## GeBiSbS4 (space group I-4m2)
PET-OMat-S (machine-learned potential) results
volume: 24.2 Å³/atom

## LiICl2 (space group R-3m, No. 166)
SCAN results
formation energy: -0.95 eV/atom